First-principles data

Ag2MgSiO4 (space group I-4) was studied in DFT-HSE06, where its computed band gap equals 2.35 eV.